DFT results

Calculations on F₅GaSr in No. 15 with r2SCAN yield a nearest neighbours (Ga–F) of 1.83 Å and a nearest neighbours (Sr–F) of 2.38 Å.
Calculations on F₂H₄N₂Sn in No. 12 with r2SCAN+rVV10 yield a nearest neighbours (N–H) of 1.02 Å, a nearest neighbours (H–F) of 1.84 Å and a nearest neighbours (Sn–F) of 2.01 Å.